{"formula": "trigonal Mo₂SSe₂Te", "sg": "P3m1, No. 156", "case": "bismuth replacing tellurium (Bi(Te)), substitution level 1/4", "xc": "HSE06", "calculated gap between filled and empty levels [eV]": 0.000}
{"formula": "monoclinic Be₂Zn₅Hg₃Te₁₀", "sg": "Pm, No. 6", "xc": "PET-OMAD-S (machine-learned potential)", "bulk modulus [GPa]": 48}